Compound & Space group & System & Method & Remark & Result \\
\hline
beta-gallium oxide & C2/m & zinc dopant on a gallium site next to a fluorine dopant on an oxygen site, charge +1, spin 1/2, on the Ga site with 4 O at a mean 1.84 Å and the O site with 3 Ga at a mean 1.91 Å, about C1 symmetry, nucleus: F with 1 Zn at 2.02 Å and 2 Ga at 2.07 to 2.10 Å, part of the defect, 3.1 Å from the atom with the most spin & PBEsol on HSE06 geometries & - & net spin on the atom (in its Voronoi cell) 0.001 electrons \\
monoclinic HfO2 & P21/c & Lu on Hf's site next to a vacancy of O, charge 0, spin 1/2, on the O site with 3 Hf at a mean 2.08 Å, about C1 symmetry, nucleus: Hf with 6 O at 2.03 to 2.22 Å, with the most spin & HSE06 & - & net spin on the atom (in its Voronoi cell) 0.290 electrons; net s spin on the atom (in its PAW sphere) 0.005 electrons; net p spin on the atom (in its PAW sphere) 0.009 electrons; net d spin on the atom (in its PAW sphere) 0.112 electrons \\
monoclinic zirconia & P2$_{1}$/c & oxygen monovacancy next to a niobium dopant on a zirconium site, charge -2, spin 1/2, on the O site with 4 Zr at a mean 2.21 Å, about C1 symmetry, nucleus: Zr with 6 O at 2.02 to 2.35 Å, 3.13 Å from the atom with the most spin & DD-PBE0 on HSE06 geometries & - & net spin on the atom (in its Voronoi cell) -0.041 electrons \\
corundum (alumina) & - & oxygen monovacancy next to a lanthanum dopant on an aluminum site, charge +1, spin 1/2, about C1 symmetry, nucleus: Al with 5 O at 1.78 to 2.00 Å, 2.94 Å from the atom with the most spin & r²SCAN on HSE06 geometries & - & net spin on the atom (in its Voronoi cell) 0.156 electrons \\
wurtzite GaN & P63mc & Cd on Ga's site next to P on N's site, charge 0, spin 1/2, about Cs symmetry, nucleus: P with 3 Ga at 2.22 to 2.23 Å and 1 Cd at 2.42 Å, part of the defect and with the most spin & DD-PBE0 on HSE06 geometries & - & net spin on the atom (in its Voronoi cell) 0.477 electrons \\
A-lanthanum oxide & - & interstitial hydrogen atom next to a hafnium dopant on a lanthanum site, charge -1, spin 1/2, about Cs symmetry, nucleus: La with 7 O at 2.33 to 2.76 Å, 4.07 Å from the atom with the most spin, mean of 2 alike & DD-PBE0 on HSE06 geometries & a lower, rearranged state exists; the cell is far too small for this state & net spin on the atom (in its Voronoi cell) 0.004 electrons \\
HZO & Pc & interstitial hydrogen atom next to a titanium dopant on a hafnium site, polar orthorhombic phase, Hf and Zr in alternate (001) planes, charge -3, spin 1, about C1 symmetry, nucleus: Hf with 7 O at 2.06 to 2.23 Å, 3.47 Å from the atom with the most spin & r²SCAN on HSE06 geometries & - & net spin on the atom (in its Voronoi cell) 0.009 electrons \\
α-quartz SiO2 & P3221 & S on O's site next to S on O's site, charge +1, spin 1/2, about C2 symmetry, nucleus: Si with 3 O at 1.59 to 1.60 Å and 1 S at 2.13 Å, 2.13 Å from the atom with the most spin, mean of 2 alike & r²SCAN on HSE06 geometries & - & net spin on the atom (in its Voronoi cell) -0.001 electrons \\
3C-silicon carbide & F$\bar{4}$3m & gold dopant on a silicon site, 3C polytype, charge -2, spin 1/2, about Cs symmetry, nucleus: C with 4 Si at 1.87 to 1.90 Å, 6.38 Å from the atom with the most spin, mean of 2 alike & r²SCAN on HSE06 geometries & - & net spin on the atom (in its Voronoi cell) 0.020 electrons \\
wurtzite AlN & P63mc & Mg on Al's site next to Zr on Al's site, charge -1, spin 1/2, about Cs symmetry, nucleus: Zr with 5 N at 1.99 to 2.73 Å, part of the defect and with the most spin & r²SCAN on HSE06 geometries & - & net spin on the atom (in its Voronoi cell) 0.609 electrons \\
ZB indium phosphide & - & cadmium dopant on an indium site next to a cadmium dopant on an indium site, charge -1, spin 1/2, about C2v symmetry, nucleus: Cd with 4 P at 2.54 to 2.60 Å, part of the defect, 2.6 Å from the atom with the most spin, mean of 2 alike & PBEsol on HSE06 geometries & probably depends on the cell's size & net spin on the atom (in its Voronoi cell) 0.023 electrons \\
diamond cubic Si & Fd-3m & Ga on Si's site next to interstitial Cr, charge +1, spin 2, about Cs symmetry, nucleus: Si with 3 Si at 2.34 to 2.39 Å, 1 Ga at 2.45 Å and 1 Cr at 2.76 Å, 2.76 Å from the atom with the most spin & PBEsol on HSE06 geometries & - & net spin on the atom (in its Voronoi cell) 0.078 electrons \\
zinc-blende SiGe & - & rhenium dopant on a silicon site, an ordered alloy, charge 0, spin 1/2, about D2d symmetry, nucleus: Ge with 4 Si at 2.40 Å, 6.05 Å from the atom with the most spin, mean of 4 alike & DD-PBE0 on HSE06 geometries & - & net spin on the atom (in its Voronoi cell) -0.002 electrons \\
cubic yttrium oxide & - & germanium dopant on an yttrium site next to an aluminum dopant on an yttrium site, charge 0, spin 1/2, on the Y site with 6 O at a mean 2.28 Å and the Y site with 6 O at a mean 2.28 Å, about C1 symmetry, nucleus: Y with 6 O at 2.25 to 2.37 Å, 3.79 Å from the atom with the most spin & HSE06 & this charge is never the stable one & net spin on the atom (in its Voronoi cell) 0.006 electrons; net s spin on the atom (in its PAW sphere) 0.001 electrons; net p spin on the atom (in its PAW sphere) 0.004 electrons; net d spin on the atom (in its PAW sphere) 0.004 electrons; net f spin on the atom (in its PAW sphere) 0.001 electrons \\